Calculated properties

clean GaN (101̄0) facet, reaction Si (adatom) + Ga (top layer) → Si (top layer) + Ga (adatom) (incorporation of an adatom), 1.32 nm² simulation cell
functional: r2SCAN+rVV10
Bader charge of the Si atom (as an adatom): 1.09 e
Bader charge of the Si atom (in the top layer): 1.93 e

Li₂BaMg₂Ge₂ in R3̄m, relaxed using the r2SCAN functional
functional: r2SCAN + Boltzmann transport with a constant mean free path
remark: not checked against measurements; its Fermi surface is small, so slight doping could change this greatly
[ρ(B) − ρ(0)]/ρ(0) (orbital, B ⊥ J, mean of three axes, Bλ = 100 T nm): 5.3 %
[ρ(B) − ρ(0)]/ρ(0) (orbital, B ⊥ J, mean of three axes, Bλ = 1000 T nm): 220 %
orbital magnetoresistance with field parallel to current (average of three axes, B times mean free path = 100 T nm): 1.8 %
orbital magnetoresistance with field parallel to current (average of three axes, B times mean free path = 1000 T nm): 30 %

hydroxylated monoclinic HfO2(-111), with 2.3 terminal OH and 2.3 bridging OH per nm², surface O atom (bonded to 3 Hf, and to Hf of the adsorbate; 1.3 Å below the adsorbate-free surface's top heavy atom) beside the adsorbed product of the step O-Hf(NEtMe)3* → O-HfH(NEtMe)2* + MeN=CHMe (earlier: Hf(NEtMe)4 binds at O-H and loses NEtMe as HNEtMe), coverage 0.76 per nm²
functional: r2SCAN ΔSCF on r2SCAN+rVV10 geometries
remark: its lab check passed, but had no case like this; the product may have lower forms
O 1s binding energy (referenced to the vacuum level of the adsorbate-free surface, calibrated to one measured line): 535.20 eV
O 1s core-level shift with respect to the substrate line: -0.01 eV
initial-state contribution to the substrate-referenced oxygen 1s binding-energy shift: -0.01 eV
ΔBE_final(O 1s) vs. substrate peak: 0.00 eV

Kr + Tc system (two neutral atoms in free space), head-on approach along the lowest potential curve found, at the stated c.m. energy
functional: scalar-relativistic ωB97M-V
remark: not checked against measurements
internuclear separation at closest approach for E = 1 eV: 2.382 Å
internuclear separation at closest approach for E = 3 eV: 2.044 Å
internuclear separation at closest approach for E = 10 eV: 1.726 Å
internuclear separation at closest approach for E = 30 eV: 1.448 Å
internuclear separation at closest approach for E = 100 eV: 1.152 Å
internuclear separation at closest approach for E = 300 eV: 0.901 Å

an O vacancy in amorphous InGaZnO4 of low density (5.24 g/cm³), Fermi level at the conduction band minimum, against ½O2
functional: DFT-r2SCAN
remark: a learned potential made the glass; not checked against measurements
root-mean-square deviation of the formation energy from its site average, charge +2: 0.63 eV
root-mean-square deviation of the formation energy from its site average, charge 0: 0.36 eV

amorphous Ga2O3, O atom (bonded to 3 Ga; 2.90 Å from the defect) at an O vacancy holding one H (charge -1; as H on metal; the missing O was bonded to 3 Ga; nearest metals Ga at 1.3 Å, Ga at 1.6 Å, Ga at 2.6 Å, Ga at 3.5 Å and Ga at 3.5 Å)
functional: HSE06 on r2SCAN geometries
remark: such values missed their lab check; a learned potential made the glass; metals trap two of the electrons, and in HSE06 such forms are almost never as stable as charge +1
C_Q (e²qQ/h) of ¹⁷O: 5.37 MHz

gas-phase dissociation FeCpH(CO)2⁺ → FeCp(CO)2⁺ + H
functional: ωB97M-V//ωB97X-D3(BJ)
remark: not checked against measurements
reaction energy for dissociation at 0 K: 2.04 eV

4H-SiC, complex of oxygen incorporated on the carbon sublattice and a hydrogen interstitial, 4H polytype, charge 0, spin 1/2, on the quasi-cubic site of C, about C1 symmetry, nucleus: Si with 4 C at 1.88 to 1.89 Å, 3.05 Å from the atom with the most spin
functional: DD-PBE0 on HSE06 geometries
remark: this charge is never the stable one
Voronoi atomic spin population ρ: 0.012 electrons

Si–Si bond rupture in aqueous medium with HF as the etching species (silicon represented by the cluster SiH₂(OH)–Si(SiH₃)₃), 3 additional explicit water molecules, 1 M etchant, associative mechanism
functional: PBE0-D3(BJ)/SMD//B3LYP-D4
remark: this method missed its lab check; in ωB97M-V/SMD it lies below a neighboring minimum, so is no barrier from that side; the vibrations don't confirm a saddle
ΔG(separated reactants → TS2) for Si–Si bond cleavage at 25 °C: 51.1 kJ mol⁻¹

supported Rh_2 cluster on hydroxylated α-Al₂O₃(0001) at a bridging-OH density of 15.3 nm⁻², unreacted with the surface
functional: HSE06+D3(BJ)//r2SCAN+rVV10
remark: the same calculation in r2SCAN+rVV10 missed its lab check
energy of the heaped or upright form less the flat-lying form: -0.11 eV

Si, complex of a substitutional gold dopant and a substitutional nitrogen dopant, charge +1, spin 1/2, about C1 symmetry, nucleus: N with 3 Si at 1.85 to 1.86 Å, part of the defect, 4.39 Å from the atom with the most spin
functional: r2SCAN on HSE06 geometries
e²Qq/h (¹⁴N): -2.94 MHz
Voronoi atomic spin population ρ: 0.008 electrons

rhodium (211) surface with adsorbed SiH, periodic surface cell of 1.07 square nanometres
functional: r2SCAN+rVV10//rev-vdW-DF2
remark: the slab's lower magnetic state isn't used
E_form per adsorbate (mean, 0.9 nm⁻², reference states SiH₄(g), H₂(g)): -2.93 eV
E_form per adsorbate (mean, 3.7 nm⁻², reference states SiH₄(g), H₂(g)): -2.84 eV
E_form per adsorbate (mean, 5.6 nm⁻², reference states SiH₄(g), H₂(g)): -2.65 eV
E_form per adsorbate (mean, 7.5 nm⁻², reference states SiH₄(g), H₂(g)): -2.43 eV
E_form per adsorbate (mean, 9.4 nm⁻², reference states SiH₄(g), H₂(g)): -2.29 eV
E_form per adsorbate (mean, 11.2 nm⁻², reference states SiH₄(g), H₂(g)): -2.16 eV

reaction 3 Al(CH3CH(CH2)CH3)3(g) + RhF6(g) → RhAl(s) + 2 AlF3(g) + 9 CH3C(CH2)CH3(g) + 9/2 H2(g)
functional: rev-vdW-DF2
remark: this method missed its lab check, putting depositions too far uphill
ΔE_rxn (electronic): -10.64 eV
reaction free energy ΔG(T = 200 °C, p_i = 1 bar for each gas): -20.13 eV
reaction free energy ΔG(T = 300 °C, p_i = 1 bar for each gas): -21.82 eV
reaction free energy ΔG(T = 400 °C, p_i = 1 bar for each gas): -23.52 eV

wurtzite Ga0.75Sc0.25N with Al on 33.3% of the cation sites, stress-free, one quasi-random Ga20Al16Sc12N48 cell
functional: DFT-HSE06
remark: this method missed its lab check
theoretical bandgap energy (counting any defect levels): 4.27 eV

antipolar orthorhombic (Pbca) HfO2 with Ba on 3.12% of the cation sites and compensating vacancies on 1.56% of the O sites, clamped to the polar phase's (001) plane at -1% biaxial strain, in its own lowest orientation, one quasi-random Hf31BaO63 cell
functional: HSE06 on r2SCAN+rVV10 geometries
remark: not checked against measurements
total energy difference with respect to the Pca2_1 ferroelectric film: -22.7 meV per formula unit

Σ17 (530)[001] symmetric tilt grain boundary in β-Sn
functional: DFT-r2SCAN
remark: r2SCAN puts another bulk phase lower; may depend on the cell's size; the boundary is a wide layer
r_max of interstitial sites (site centre to nearest nucleus): 2.59 Å

Be-doped m-HfO₂ (P21/c), 3.12 cat% Be, with 1.56% compensating O vacancies, +2% biaxial strain relative to the polar phase's (111) plane, lowest-energy orientation for this phase, one Hf₃₁BeO₆₃ SQS cell
functional: DFT-r2SCAN
remark: not checked against measurements
shortest pseudocubic lattice parameter: 4.936 Å
median of the three pseudocubic lattice parameters: 5.122 Å
maximum pseudocubic lattice parameter: 5.311 Å

P solutes at the symmetric Σ11 (113)[11̄0] tilt boundary in fcc Cu, substituted for Cu, areal solute concentration 1.18 atoms/nm²
functional: PBEsol + Landauer transport
remark: the same calculation in r2SCAN missed its lab check on pure metals' clean boundaries; may not be converged
solute-induced increase in specific grain boundary resistance: 0.111 fΩ m²
specific resistance: 0.176 fΩ m²
average electron reflection coefficient: 16.7 %
area-normalized Landauer conductance: 0.9477 ×10¹⁵ S/m²

single N adatom on monolayer MoS₂
functional: transition-state theory on r2SCAN+rVV10
remark: this method missed its lab check on barriers; the adatom is metastable, as it's lower once it enters or rearranges the surface
per-path rate constant for hopping in the lowest-barrier direction at 25 °C: 9.9e-08 s⁻¹
per-path rate constant for hopping in the lowest-barrier direction at 100 °C: 0.00085 s⁻¹
per-path rate constant for hopping in the lowest-barrier direction at 250 °C: 26 s⁻¹
per-path rate constant for hopping in the lowest-barrier direction at 400 °C: 8200 s⁻¹

clean TiN (100) facet, bis(ethylcyclopentadienyl)ruthenium adsorbed on a full inhibitor layer of trimethoxy(propyl)silane (bound by Si(nPr)(OMe)3 → SiC5H13O2* + CH3O*; 1.7 per nm²), supercell area 1.78 nm², p_gas = 10 Pa
functional: transition-state theory on r2SCAN+rVV10
remark: not checked against measurements; its electronic state is in doubt; with estimated vibrations
log10 θ_mol,eq (fractional, non-reactive) at 250 °C: -8.6

β-Si₃N₄(0001) covered with NH₂ (6.0 nm⁻²) and NH (6.0 nm⁻²), band of the symmetric N-C stretch of CH3 bonded to N (mixed with the rock of CH3 bonded to N; 2 modes per cell) at the reacting site after the step N-H* + HfCp(NMe2)3 → N-Hf(C5H5)(NMe2)2* + HNMe2, slab model with a cell area of 1.5 nm²
functional: DFT-PBEsol
remark: such values missed their lab check in r2SCAN+rVV10; the product may have lower forms
ω_harm (intensity-weighted mean): 964 cm⁻¹

gas-phase ion-pair process e⁻ + Hf(GeH₃)Cl₃ → HfCl₃⁺ + GeH₃⁻ + e⁻
functional: PBE0-D3(BJ)//ωB97X-D3(BJ)
remark: not checked against measurements
0 K thermochemical threshold energy: 8.80 eV

interstitial N at the Σ9(221)[11̄0] STGB in CsCl-type RuAl, solute coverage 1.25 atoms/nm²
functional: RPBE
remark: not checked against measurements
E_seg (best site, relative to the matching site in bulk RuAl, negative if bound): -0.65 eV

rutile-structured TiO₂, film with +0.5% biaxial strain in the (111) plane, C2/m symmetry, ideal rutile frame with a ≤ b, single-domain state at constant strain and 0 K
functional: DFT (LDA)
remark: the same calculation in r2SCAN+rVV10 missed its lab check; undoped rutile TiO2 comes out much too soft
mean static relative permittivity: 313
static relative permittivity along the film normal: 302
ε_a(0): 245
ε_b(0): 245
total (ionic + electronic) dielectric constant in the c direction: 449